Calculations on the (001) surface plane of monoclinic Al3Si2Y2 in #12 (12.9 Å film) with MACE-MPA-0 (machine-learned potential) yield a surface energy γ of 1.26 J m⁻².
With r²SCAN+SOC, we obtain for tetragonal Mo2N3Ti2 in #139 an average DOS within approximately ±0.4 eV of the Fermi level of 0.400 states/eV per atom.
With PBEsol, we obtain for Zn(Pt)^{0} in tetragonal Pt2ScZn in #123 (32-atom cell, from the pure elements) a formation enthalpy of 1.45 eV.
Calculations on the (10-11) surface plane of rhombohedral Pt3Zn2 in #166 (7.3 Å film) with HSE06 (remark: doubtful: it includes the strain energy of another functional's geometry) yield a surface energy γ of 1.72 J m⁻².
Calculations on Fe(Cu) in 3R beta-CCuNS in #160 (1 in 8) with PBEsol yield a net spin magnetic moment per cell of 3 μ_B and a largest on-site spin moment of 2.240 μ_B.
Calculations on the (11-20) surface plane of hexagonal AsHf2P in #194 (9.2 Å film) with PET-MAD-S 1.6 (machine-learned potential) yield a surface energy γ of 1.86 J m⁻².
Calculations on Mo(Ti)^{0} (10-fold site) in orthorhombic B4Mo2Ti3W in #38 (30-atom cell) with r²SCAN+SOC yield an average DOS within approximately ±0.4 eV of the Fermi level of 0.304 states/eV per atom.
Calculations on tetragonal AgBaFTe in #129 with LDA yield a computed widest DOS gap near the Fermi level EF of 1.305 eV and a computed ε(lowest unoccupied) − ε(highest occupied) of 1.305 eV.
With PBEsol, we obtain for V(O)^{0} in tetragonal In2La4O in #139 (35-atom cell) an average DOS within approximately ±0.4 eV of the Fermi level of 1.023 states/eV per atom.
Calculations on InAl2Sb3 in Pm with r2SCAN yield an a of 7.712 Å, a unit-cell edge length b of 4.455 Å and a unit cell dimension c of 10.90 Å.
With PET-OMat-S (machine-learned potential), we obtain for cubic AgSc5Se8 in #216 a νH of 0.385, a longitudinal wave speed cL in a polycrystal of 4.174 km s⁻¹, a polycrystalline shear wave velocity of 1.808 km s⁻¹ and a Debye temperature from elastic constants of 205.9 K.
With HSE06, we obtain for the (110) surface plane of monoclinic CN2Nb3 in #4 (8.8 Å film) an E_vac − EF of 3.65 eV.